Calculated properties

Compound & Space group & Case & Functional & Result \\
\hline
monoclinic NaAu4Ga2 & No. 14 & (20-1) facet & r2SCAN & electron work function 4.14 eV \\
MnMo2S4 & C2/m & - & time-dependent r2SCAN & main EELS peak energy (TDDFT) 23.0 eV \\
hexagonal ordered PdIn0.5Ga0.5 & No. 194 & (10-16) facet & r2SCAN & E_surf 1.23 J/m^2 \\
cubic Ca3Co4Si4 & No. 217 & - & r2SCAN & computed band gap 0.00 eV \\